DFT results

Formula, Space group, System, Method, Result
M'-type YTaO4, -, "neutral yttrium monovacancy, 24 atoms/cell", DFT (PBE), maximum local spin moment 0.428 μ_B
HgAlInS2Se2, "C2, monoclinic", "neutral mercury monovacancy, 35-atom host supercell, chemical potentials taken from the elemental phases", DFT (PBE), defect formation enthalpy ΔHf 2.6 eV
MnAu2(001) surface, "I4/mmm, tetragonal", 8.7 Å thin film, DFT (LDA), magnetization M 1.4 μB/atom
Ruddlesden-Popper Rb2CdCl4, -, "neutral cadmium monovacancy, 35 atoms/cell", DFT (PBEsol), "avg. 1NN radial relaxation around the defect (+ outward, − inward) 0.037 Å; displacement d_max of the most displaced host atom 0.210 Å"